MgTe, film, in (001) orientation,, about 12 Å thick, with S for the outermost Te / PBE / electron affinity χ 3.61 eV
orthorhombic K4HfCS6(010) surface [Imm2], 17.0 Å film / rSCAN / electron affinity χ 2.90 eV
α-quartz SiO2(0001) surface, 9.2 Å film / HSE06@PBE / electron affinity χ 4.27 eV; vs observed: SiO2 (phase not stated): electron affinity 0.9 eV
monoclinic HfO2 [P21/c], (001) surface, 13.2 Å film / PBE / electron affinity χ 3.23 eV; vs observed: HfO2 (phase not stated): electron affinity 2.7 eV